Computed values

formula  space group  system  functional  adsorption energy of whole H2O in r2SCAN [eV]
Ni2AuAl(110)  P4/mmm, No. 123  -  r²SCAN  -0.57
FePd5  Cmmm  (010) surface  r²SCAN  -0.38
C54 titanium digermanide(311)  Fddd, No. 70  -  r²SCAN  -1.05
Sc3Cu2Ga(11-20)  P-3m1, No. 164  -  r²SCAN  -1.15
CaHf3N4  Cmmm  (021) surface  r²SCAN  -0.78
NiCu3(111)  Pm-3m, No. 221  -  r²SCAN  -0.44
Gd3Mg3In2Pb  P-62m  (11-21) surface  r²SCAN  -0.90
Hf4C3  C2/m  (31-1) surface  r²SCAN  -0.93
VNiSi(210)  Pnma, No. 62  -  r²SCAN  -0.87
Fe2Co2Al(110)  I4/mmm, No. 139  -  r²SCAN  -0.45
HfMo2(10-10)  P6_3/mmc, No. 194  -  r²SCAN  -1.02
Na15Sn4(110)  I-43d, No. 220  -  r²SCAN  -0.84
Ag5Ga2(201)  C2/c, No. 15  -  r²SCAN  -0.25
ZrRhGe(101)  Pnma, No. 62  -  r²SCAN  -1.12
Hf4Bi3Te  Pmmn  (001) surface  r²SCAN  -0.13
Hf2Zr2N3(001)  C2/m, No. 12  -  r²SCAN  -1.09
Zr3Cu4Ge2  P-62m  (11-20) surface  r²SCAN  -1.19
Li3Cu8  P-1  (1-10) surface  r²SCAN  -1.03
Hf3FeN(130)  Cmcm, No. 63  -  r²SCAN  -0.86
L12 Fe3Ge(111)  -  -  r²SCAN  -0.34
La2Ni4GeSb3(112)  P-4m2, No. 115  -  r²SCAN  -0.94
Fe3InGe2  P6/mmm  (0001) surface  r²SCAN  -0.30
AuCu3-type lanthanum tristannide(111)  -  -  r²SCAN  -0.69
TmFe4B(0001)  P6/mmm, No. 191  -  r²SCAN  -0.80
Ni4Pb3Sn(001)  Pmmn, No. 59  -  r²SCAN  -0.24
Ta2Mo3(110)  I4/mmm, No. 139  -  r²SCAN  -0.76
gamma-nickel(111)  -  -  r²SCAN  -0.37
TiPd5Si(112)  P4/mmm, No. 123  -  r²SCAN  -0.94
Zr2Ni2Si3(010)  Cmcm, No. 63  -  r²SCAN  -0.94
Ac2Ir3Sn5(010)  Ibam, No. 72  -  r²SCAN  -0.76
Sc6MnRu5  Immm  (011) surface  r²SCAN  -0.92
MnNi5(131)  Cmmm, No. 65  -  r²SCAN  -0.56